Simulation summary

CaGe (I4₁/amd, tetragonal), element: Ca | r²SCAN, initial state alone | average Ca 2p3/2 binding energy in the initial-state approximation: 345.20 eV | maximum Ca 2p3/2 BE difference between sites (initial-state estimate): 0.00 eV